Task: estimate the HSE06-D3(BJ)//r²SCAN+rVV10 with a ωB97M-V cluster correction result for the etch step (*O)3SiF + HF(g) + HF(g) → (*O)2SiF2 + *OH + HF(g) (HF breaking the Si-O back bond, with a second HF as the proton's relay) on amorphous SiO₂ surface with 1.4 free OH/nm² (Si center, neighbors before reaction F (1.58 Å), O (1.62 Å), O (1.64 Å) and O (1.66 Å), scission of the 1.66 Å bond, 1.45 nm² cell) (remark: r2SCAN+rVV10 missed its lab check on barriers; a lower adsorbed state, with the proton already passed, may exist; one patch of a glass that a learned potential made; one site of one small amorphous model; the surface is metastable, as it has a lower form).
Answer: activation energy Ea with respect to the adsorbed reactant state 1.10 eV

Q: What does HSE06-D3(BJ)//r²SCAN+rVV10 with a CCSD(T) cluster correction give for the reaction SiH3(g) + Cl* → SiH3Cl(g) (abstraction by a radical) at a surface Si atom on chlorine-passivated silicon (110) surface (surface cell area 1.25 nm²) (remark: r2SCAN+rVV10 missed its lab check on barriers; a barrierless path may exist; includes the strain of a crowded layer)?
A: The energy barrier measured from the adsorbed state is 0.23 eV, the ΔETS with reactants at infinite separation as reference is 0.06 eV, the barrier for the back reaction of the adsorbed products is 1.43 eV and the overall reaction barrier, maximum energy rise from any state to a subsequent state, including product desorption is 0.32 eV.